one-shot HSE06 on r²SCAN+rVV10 orbitals and geometries gives a slab model of the orthorhombic Pca21 HfO2 (001) surface (free-standing, 6 cation layers) (polar axis c, in-plane lattice relaxed, with areas as cut, bare, faces named by its polarization as cut) (remark: not checked against measurements) a relative energy of the parent bulk polymorph, referenced to bulk monoclinic P21/c of 71.9 meV per cation.
r²SCAN on r²SCAN+rVV10 geometries gives a slab model of the orthorhombic Pca21 ZrO2 (001) surface (free-standing, 4 cation layers) (polar axis c, bare, faces named by its polarization as cut) (remark: not checked against measurements) a relative energy of the parent bulk polymorph, referenced to bulk monoclinic P21/c of 50.0 meV per cation.
r²SCAN on r²SCAN+rVV10 geometries predicts that a slab model of the orthorhombic Pca21 Hf0.5Zr0.5O2 (011) surface (free-standing, 8 cation layers) (polar axis c, Hf and Zr in alternate planes, with 3 × (O replaced by NH) on each face per 37 Å² cell) (remark: not checked against measurements) has a relative energy of the parent bulk polymorph, referenced to bulk monoclinic P21/c of 54.6 meV per cation.